Computed values

## amorphous InGaZnO₄ with 6.9 OH groups/nm², surface In atom (bonded to 5 O; 4.2 Å below the adsorbate-free surface's top heavy atom) beside reacted SiCl4 (split into Cl3Si (on O) and Cl (on Ga)), surface coverage 0.86 nm⁻²
r2SCAN ΔSCF on r2SCAN+rVV10 geometries results
remark: its lab check passed, but had no case like this; one small patch, and a learned potential made the glass; the surface is metastable, as it has a lower form; other products may be lower
In 3d5/2 BE shift from the substrate signal: 0.21 eV
initial-state part of BE(In 3d5/2) − BE(substrate In 3d5/2): 0.20 eV
final-state contribution to the In 3d5/2 core-level shift relative to the substrate peak: 0.01 eV